Simulation summary

Task: estimate the RPBE result for PdIr3Co6 (#6) (remark: doubtful: it includes the strain energy of another functional's geometry).
Answer: E_mix (ref. Ir2Co3 and Pd2Co3, both R-3m) 16.64 meV atom⁻¹